Task: estimate the detailed balance with unit sticking on rev-vdW-DF2 result for MoO2Cl2 adsorbed on Mo(321) (remark: this method missed its lab check on binding energies; some starts fell apart, so it may be short-lived).
Answer: log10(k_des/s⁻¹) at 200 °C -46.7, log10(k_des/s⁻¹) at 300 °C -35.4 and log10(k_des/s⁻¹) at 400 °C -27.5